Calculated properties

Crystal & Space group & Method & Result \\
\hline
S1 Se1 W1 & P-3m1, No. 164 & PBE+D3(BJ) & cell volume per atom 18.6 Å3/atom \\
Al1 Mn1 Zr2 & Fm-3m, No. 225 & DFT (PBE) & calculated density 6.146 g/cm^3; avg. NN distance r$_{NN}$ 2.852 Å; lattice constant a 6.586 Å; Mn-site bond length averaged over the 8 nearest neighbours 2.852 Å \\